First-principles data

Crystal, Space group, Method, Enthalpy of formation [eV/atom]
Ga2GeO5, Cmcm, r2SCAN meta-GGA, -1.9